Computed values

Q: What does r²SCAN+rVV10 give for the reaction O-Sn(NMe2)3* + OH → O-Sn(NMe2)2(NMeCH2)* + H2O (hydrogen abstraction by a radical; following O-H* + Sn(NMe2)4 → O-Sn(NMe2)3* + HNMe2; the grafted Sn is bonded to one O of the surface) on α-cristobalite SiO2(101) with 4.9 single silanols per nm² (1.63 nm² cell)?
A: The TS distance between the O and H atoms that become bonded is 1.30 angstrom, the TS bond length of the C–H bond that is cleaved is 1.33 angstrom and the lower bound on the size of the imaginary frequency along the reaction coordinate at the TS is 1016 cm⁻¹.

Task: estimate the r²SCAN+rVV10 result for the reaction EtOH → OEt* + H* (by O-H scission; EtOH = ethanol) on bare ruthenium(0001) (1.01 nm² cell).
Answer: d_TS(O–H) of the bond cleaved in the reaction 1.42 angstrom and lower bound for the imaginary normal-mode frequency of the first-order saddle point 1228 cm⁻¹

Q: What does r²SCAN+rVV10 give for the reaction tBuCOOH → O2CtBu* + H* (by O-H scission; tBuCOOH = pivalic acid) on bare copper(111) (0.88 nm² cell)?
A: The d_TS(O–H) of the bond cleaved in the reaction is 1.44 angstrom, the lower bound for the imaginary normal-mode frequency of the first-order saddle point is 1085 cm⁻¹ and the ZPE contribution to the energy of the transition state measured from the separated reactants is -0.23 eV.